| Formula | Symmetry | System | Theory | Near-Fermi-level density of states (DOS, window half-width ≈ 0.2 eV) [states/eV per atom] |
|---|---|---|---|---|
| CaZr4Zn5 | No. 123 | (110)-oriented surface, film thickness 7.1 Å | r²SCAN+SOC | 0.927 |
| NbNi | P4/mmm | (110) surface, 5.7 Å film | DFT-PBEsol | 0.992 |